Simulation summary

With optB86b-vdW on r²SCAN geometries, we obtain for Pt dissolved in niobium nitride (P-6m2) (element-rich limits at μi = μi(pure element) or where a vacancy formation energy reaches zero, other compounds neglected) (remark: the same calculation in r2SCAN missed its lab check) an equilibrium activation energy of diffusion by Nb vacancies, from its most stable site (Nb-rich) of 5.92 eV, an equilibrium activation energy of diffusion by N vacancies, from its most stable site (Nb-rich) of 6.55 eV, an equilibrium activation energy of diffusion by Nb vacancies, from its most stable site (N-rich) of 3.25 eV and an equilibrium activation energy of diffusion by N vacancies, from its most stable site (N-rich) of 14.56 eV.
Calculations on Bi dissolved in Nb4N3 (I4/mmm) (element-rich limits at μi = μi(pure element) or where a vacancy formation energy reaches zero, other compounds neglected) with r2SCAN (remark: this method missed its lab check; this route is in doubt) yield an equilibrium activation energy of diffusion by Nb vacancies, from its most stable site (Nb-rich) of 4.79 eV and an equilibrium activation energy of diffusion by Nb vacancies, from its most stable site (N-rich) of 3.17 eV.